First-principles data

We ran transition-state theory on ωB97M-V//PBE0-D3(BJ) on the gas-phase reaction Ga(NEtMe)3 + NH3 → Ga(NH2)(NEtMe)2 + HNEtMe (remark: not checked against measurements; the saddle lies below the separated products; the reactants first form a complex; the barrier from the reactants' complex may be much higher) and found that its log10 of the rate per molecule in s⁻¹ under 100 Pa of the co-reactant (200 °C) is 2.2, its log10 of the rate per molecule in s⁻¹ under 100 Pa of the co-reactant (300 °C) is 2.1 and its log10 of the rate per molecule in s⁻¹ under 100 Pa of the co-reactant (400 °C) is 2.1. We ran a collision-limit estimate on r²SCAN-D4//PBE0-D3(BJ) on the gas-phase reaction SnMe2(NH2)2 → SnMe2(NH2) + NH2 (remark: not checked against measurements) and found that its log10 of an upper bound on the high-pressure rate constant in s⁻¹ (200 °C) is -13.5, its log10 of an upper bound on the high-pressure rate constant in s⁻¹ (300 °C) is -7.9 and its log10 of an upper bound on the high-pressure rate constant in s⁻¹ (400 °C) is -4.0.